We ran SOGGA on Rh2CoRu5Ni4 [Cm] (remark: doubtful: it includes the strain energy of another functional's geometry) and found that its energy of mixing ΔE_mix (reference states: RhCo₃Ni₂ and RhRu₃Ni₂, both in space group Amm2) is 20.48 meV/atom.
We ran SOGGA on Rh₂Co₅RuNi₄ [Cm] (remark: doubtful: it includes the strain energy of another functional's geometry) and found that its energy of mixing ΔE_mix (reference states: RhCo₃Ni₂ and RhRu₃Ni₂, both in space group Amm2) is 26.63 meV/atom.